First-principles data

DFT-PBEsol run on Cr-Pd-Pt compound Cr2Pd3Pt3 in Fmmm, #69 finished: calculated VBM–CBM gap = 0.00 eV